Calculated properties

compound & symmetry & functional & theoretical VBM–CBM gap [eV] \\
\hline
C₆H₁₆Cl₂N₂O₃ & #4 & HSE06 & 6.41 \\